Calculations on W3MoGeSi7 (Cm) (+2.4% biaxial strain in the (001) plane, other dimensions held) with r2SCAN (remark: doubtful) yield a total energy per atom referenced to zero strain of 26.52 meV/atom.